crystal	space group	system	functional	remark	result
180° domain wall parallel to (31-40) in AlN (wurtzite, P6_3mc)	-	stepped IDB* (a kink each 3½ cells), propagating through movement of those kinks, under +4% c-plane biaxial strain	r²SCAN+rVV10	this method missed its lab check	expansion normal to the domain wall 4 pm
rebonded SB-stepped Si(001)-2×1 surface (otherwise bare)	-	reaction CH3* + H* → CH4(g) (recombinative desorption) at two neighbouring rebonded atoms at a step's foot (Si-CH3 and Ge-H), slab model with a 4.73 nm² lateral cell	transition-state theory on RPBE//r²SCAN+rVV10	r2SCAN+rVV10 missed its lab check on barriers; its electronic state is in doubt; the steps were kept buckled, though a level form with spins is lower in some methods	log10[k(400 °C)/s⁻¹] -5.1; log10[k(600 °C)/s⁻¹] -0.9; log10[k(800 °C)/s⁻¹] 1.8; log10[k(1000 °C)/s⁻¹] 3.6
(112)/[1-10] STGB in C11b WSi2	-	-	r2SCAN meta-GGA	not checked against measurements	excess energy of the grain boundary per unit area 1.663 J/m2; interfacial excess volume per unit area 0.39 Å
osmium monosilicide	Pm-3m	vacant Si site	r²SCAN + dilute-defect thermodynamics	not checked against measurements; may not be converged with the cell's size	low-T effective defect formation energy, E_f^eff, for the on-stoichiometry crystal 0.80 eV
MeOH adsorbed on Si(111), with one H on each top Si atom	-	coverage 0.87 × 10¹⁴ cm⁻², molecular state	rev-vdW-DF2//r²SCAN+rVV10	not checked against measurements	adsorption energy (negative if bound) -0.18 eV
C2H2/Ru(10-15) adsorption system	-	-	rev-vdW-DF2	this method missed its lab check on binding energies	Gibbs adsorption energy within the harmonic approximation at 200 °C and 10 Pa -2.15 eV; Gibbs adsorption energy within the harmonic approximation at 300 °C and 10 Pa -1.90 eV; Gibbs adsorption energy within the harmonic approximation at 400 °C and 10 Pa -1.65 eV
CH3N(CH)CH adsorbed on Mo(110)	-	-	optB88-vdW//rev-vdW-DF2	the same calculation in rev-vdW-DF2 missed its lab check	ΔE_form with CH4, NH3 and H2 gases as the energy reference 2.32 eV
4H-SiC	P63mc	interstitial B, net spin 0 μB at charge +1 and 1 μB at charge 0, in a metastable form at charge +1	DD-r²SCAN	one charge is never the lowest (negative U); such values missed their lab check	vertical photoluminescence energy for electron capture at charge +1 0.93 eV; E_abs for electron photoemission to the conduction band from q = 0 (vertical) 1.92 eV; classical (Franck-Condon) emission energy for radiative hole capture at charge 0 1.58 eV; vertical absorption energy for exciting a valence band electron to the defect at charge +1 2.57 eV